Relaxed structures from a DFT study of Be on C's site in SiC (P63mc); 4H polytype, on the C site with 4 Si at 1.89 Å

They can include metastable forms, forms that only their symmetry keeps from distorting, and reference structures, such as a clean host or a free molecule. Many lattices were held, and may come from another functional. Learned potentials proposed many of the starting structures, and made any amorphous part.

A supercell with the defect (1 Be, 79 C and 80 Si atoms, charge -2), relaxed in r2SCAN:
160
Lattice="-6.1558 10.6622 0 7.6948 -2.6655 -10.0772 -12.3116 -5.3311 0" pbc="T T T"
Si -3.081 -5.334 -10.072
Si 0.004 -5.329 -10.075
Si -1.541 -2.665 -10.076
Si 1.548 -2.661 -10.071
Si 7.684 -2.659 -10.065
Si 0.005 -0.001 -10.076
Si 3.079 -0.015 -10.068
Si 6.155 -0.014 -10.065
Si -7.692 2.666 -10.075
Si -1.534 2.671 -10.075
Si 1.538 2.665 -10.074
Si 4.615 2.658 -10.075
Si -3.067 5.337 -10.07
Si -0.01 5.339 -10.068
Si 3.073 5.334 -10.074
C -6.125 -5.274 -8.183
C -3.079 -5.33 -8.184
C -7.697 -2.661 -8.188
C -1.565 -2.666 -8.19
C 1.472 -2.668 -8.189
Be 4.617 -2.664 -8.174
C -4.614 -2.642 -8.19
C -9.228 -0.001 -8.187
C -6.157 -0.004 -8.189
C -3.074 0.008 -8.193
C -0.001 0 -8.188
C 3.049 0.051 -8.185
C -4.622 2.645 -8.191
C -10.707 2.666 -8.183
C -7.671 2.662 -8.188
C -1.535 2.668 -8.188
C 1.542 2.668 -8.189
C -6.163 5.327 -8.189
C -3.113 5.276 -8.189
C 0.032 5.283 -8.186
Si -4.629 -6.225 -7.558
Si -3.092 -3.552 -7.562
Si -0.023 -3.551 -7.564
Si -6.147 -3.537 -7.562
Si -7.697 -0.892 -7.562
Si -4.612 -0.879 -7.563
Si -1.539 -0.888 -7.565
Si 1.55 -0.897 -7.562
Si -9.213 1.782 -7.56
Si -6.15 1.769 -7.561
Si -3.072 1.783 -7.565
Si 0.003 1.78 -7.564
Si 3.066 1.784 -7.56
Si -7.697 4.44 -7.561
Si -4.625 4.423 -7.564
Si 1.54 4.431 -7.56
Si -1.539 4.46 -7.562
Si 4.615 -0.825 -7.536
Si -3.136 7.077 -7.539
Si 0.055 7.078 -7.536
C -3.084 -3.553 -5.666
C -9.239 -3.548 -5.659
C -6.156 -3.544 -5.665
C -10.77 -0.893 -5.66
C -7.697 -0.89 -5.668
C -4.615 -0.884 -5.67
C -1.539 -0.888 -5.671
C 1.545 -0.893 -5.662
C -9.223 1.777 -5.66
C -6.154 1.774 -5.665
C -3.076 1.781 -5.671
C 0 1.778 -5.666
C -10.779 4.441 -5.656
C -7.698 4.442 -5.663
C -4.625 4.437 -5.667
C -1.54 4.453 -5.662
C -6.167 7.106 -5.667
C -7.696 -6.176 -5.613
C -12.274 1.758 -5.613
C -3.118 7.087 -5.615
Si -1.54 7.997 -5.09
Si -9.23 -5.324 -5.027
Si -6.162 -5.322 -5.028
Si -7.697 -2.667 -5.041
Si -4.622 -2.662 -5.044
Si -1.539 -2.667 -5.046
Si -12.304 0.003 -5.027
Si -9.235 0 -5.041
Si -6.159 -0.003 -5.046
Si -3.075 0.003 -5.045
Si 0.008 -0.004 -5.048
Si -10.767 2.659 -5.027
Si -7.692 2.665 -5.038
Si -4.615 2.668 -5.045
Si -1.538 2.677 -5.048
Si 1.539 2.666 -5.037
Si -9.24 5.33 -5.041
Si -6.156 5.332 -5.043
Si -3.089 5.332 -5.029
Si -4.624 7.989 -5.028
C -4.623 -2.667 -3.164
C -9.235 -0.001 -3.15
C -6.164 -0.005 -3.167
C -3.078 0 -3.165
C 0.005 -0.004 -3.166
C -13.851 2.665 -3.161
C -7.692 2.666 -3.15
C -4.615 2.67 -3.165
C -1.539 2.671 -3.165
C -9.231 5.333 -3.151
C -6.155 5.331 -3.152
C -7.69 7.995 -3.166
C -9.241 -5.328 -3.137
C -10.776 -2.667 -3.147
C -7.697 -2.666 -3.149
C -12.312 -0.008 -3.137
C -10.763 2.67 -3.137
C -12.304 5.335 -3.138
C -3.08 5.321 -3.137
C -4.625 8 -3.137
Si -10.777 -4.445 -2.511
Si -7.694 -4.445 -2.516
Si -12.315 -1.78 -2.511
Si -9.236 -1.779 -2.517
Si -6.154 -1.777 -2.52
Si -3.077 -1.788 -2.536
Si -13.852 0.891 -2.522
Si -10.774 0.889 -2.517
Si -7.694 0.887 -2.518
Si -4.627 0.893 -2.537
Si -1.527 0.894 -2.537
Si -3.076 3.547 -2.514
Si -15.387 3.551 -2.522
Si -12.315 3.551 -2.524
Si -9.229 3.557 -2.513
Si -6.151 3.554 -2.518
Si -10.77 6.221 -2.513
Si -7.692 6.223 -2.519
Si -4.616 6.22 -2.516
Si -6.16 8.889 -2.515
C -4.645 0.902 -0.681
C -1.51 0.903 -0.678
C -9.233 8.854 -0.679
C -10.77 -4.444 -0.62
C -12.311 -1.776 -0.62
C -9.234 -1.778 -0.623
C -6.153 -1.777 -0.625
C -13.852 0.887 -0.624
C -10.773 0.89 -0.625
C -7.699 0.887 -0.627
C -3.077 3.547 -0.62
C -15.389 3.553 -0.623
C -12.313 3.551 -0.626
C -9.229 3.557 -0.621
C -6.153 3.556 -0.627
C -13.847 6.22 -0.623
C -10.771 6.218 -0.623
C -7.69 6.22 -0.628
C -4.617 6.219 -0.622
C -6.159 8.888 -0.62
Si -12.313 0.001 0.001
Si -3.079 -0.001 -0.048
Si -13.852 2.663 -0.001
Si -10.77 2.668 -0.003
Si -12.308 5.329 0
